Formula & Space group & Functional & Remark & Ratio of bulk modulus to shear modulus & Longitudinal speed of sound [km/s] & Sound velocity v$_{T}$ (shear mode) [km/s] & Debye velocity [km/s] & θ$_{D}$ [K] & Minimal lattice thermal conductivity (k$_{min}$) [W/(m K)] \\
\hline
Sc4Pd5Al & P4/mmm & r2SCAN & metallic, and in good metals electrons carry most of the heat & 3.07 & 5.06 & 2.41 & 2.71 & 313 & 0.83 \\
Sr$_{2}$Ga$_{2}$Al & C2/m & r2SCAN & metallic, and in good metals electrons carry most of the heat & 1.51 & 4.19 & 2.48 & 2.75 & 273 & 0.57 \\
luzonite-type In$_{0.25}$Ga$_{0.75}$As & - & r²SCAN+rVV10 & - & 1.71 & 4.80 & 2.75 & 3.05 & 316 & 0.69 \\
NiCoMnF$_{6}$ & P4$_{2}$nm & r²SCAN+U & - & 3.20 & 5.98 & 2.81 & 3.16 & 411 & 1.2 \\
CaYNi$_{2}$P$_{2}$ & P-3m1 & r2SCAN & metallic, and in good metals electrons carry most of the heat & 1.86 & 6.17 & 3.45 & 3.84 & 443 & 1.1 \\
NiAu$_{2}$(NH$_{3}$)$_{2}$(CN)$_{4}$ & C2/c & r²SCAN+rVV10 & - & 2.19 & 3.38 & 1.80 & 2.01 & 253 & 0.69 \\
CdSnP14 & Pnma & r2SCAN & - & 1.54 & 3.98 & 2.35 & 2.60 & 274 & 0.60 \\
Y$_{4}$ZnSe$_{3}$ & I4/mmm & r2SCAN & metallic, and in good metals electrons carry most of the heat & 1.67 & 4.87 & 2.81 & 3.12 & 321 & 0.70 \\
Ca2Mg3Cu2 & C2/m & r2SCAN & metallic, and in good metals electrons carry most of the heat & 1.88 & 4.94 & 2.76 & 3.07 & 322 & 0.72 \\
rubidium zinc phosphate (RbZnPO$_{4}$) & P2$_{1}$ & r2SCAN & - & 2.07 & 4.24 & 2.30 & 2.57 & 308 & 0.80 \\
Ag$_{3}$NiF$_{6}$ & P2$_{1}$/c & r²SCAN+U & - & 5.07 & 3.98 & 1.57 & 1.78 & 224 & 0.70 \\
RuRhPt$_{2}$ & P4mm & r2SCAN & metallic, and in good metals electrons carry most of the heat & 2.14 & 5.24 & 2.81 & 3.14 & 384 & 1.0 \\
SrY$_{2}$S$_{4}$ & Cmcm & r²SCAN+rVV10 & - & 1.96 & 5.53 & 3.05 & 3.40 & 348 & 0.77 \\
Ca$_{3}$Ge$_{2}$P$_{4}$ & P2$_{1}$/c & r2SCAN & - & 1.39 & 5.99 & 3.63 & 4.01 & 422 & 0.92 \\
Y8Sn3AsTe4 & R-3m & r²SCAN+rVV10 & metallic, and in good metals electrons carry most of the heat & 1.59 & 4.40 & 2.57 & 2.85 & 276 & 0.56 \\
Ti2SbSe6 & C2/m & r²SCAN+rVV10 & metallic, and in good metals electrons carry most of the heat & 1.96 & 3.30 & 1.82 & 2.03 & 208 & 0.46 \\
FeMoO4Cl & P4/nmm & r²SCAN+U & - & 2.17 & 4.07 & 2.17 & 2.43 & 281 & 0.71 \\
Mn$_{3}$TiO$_{8}$ & P6$_{3}$mc & r²SCAN+U & - & 1.81 & 7.57 & 4.27 & 4.75 & 648 & 1.9 \\
CoAl2O4 & P3m1 & r²SCAN+U & - & 2.08 & 8.85 & 4.79 & 5.35 & 752 & 2.3 \\
Hf$_{3}$Cu$_{4}$Si$_{6}$ & I4/mmm & r2SCAN & metallic, and in good metals electrons carry most of the heat & 1.57 & 5.70 & 3.35 & 3.71 & 452 & 1.2 \\
Zn4MnSe5 & R3m & r2SCAN & - & 2.40 & 4.36 & 2.25 & 2.52 & 264 & 0.61 \\
SrLaPd$_{2}$ & P2$_{1}$/m & r2SCAN & metallic, and in good metals electrons carry most of the heat & 2.72 & 3.38 & 1.68 & 1.88 & 188 & 0.42 \\
Y$_{2}$FeB$_{10}$ & Pbam & r2SCAN & metallic, and in good metals electrons carry most of the heat & 1.50 & 8.93 & 5.31 & 5.88 & 817 & 2.4 \\
CsCu$_{3}$TiSe$_{4}$ & P2$_{1}$/m & r²SCAN+rVV10 & - & 2.35 & 2.92 & 1.52 & 1.70 & 176 & 0.40 \\